DFT results

We ran ωB97M-V/SMD//B3LYP-D4 on the transition state in the aqueous cleavage of the Y-O bond of Y(OH)2(H2O)-OY(OH)2(H2O) (a cluster model of Y2O3) by OH⁻ (3 further explicit waters, etchant at 1 mol/L, hydrolysis; at this point: Y-O breaks) and found that its WBI of the Y–O bond to the leaving group is 0.06, its IAO charge on the central Y atom is 1.45 e and its IAO partial charge of the leaving oxygen atom is -0.90 e.
When the gas-phase dissociation Te(NMe2) → Te + NMe2 is calculated with r2SCAN-D4//ωB97X-D3(BJ) (remark: not checked against measurements), the energy required to break the bond at T = 0 K is 1.79 eV.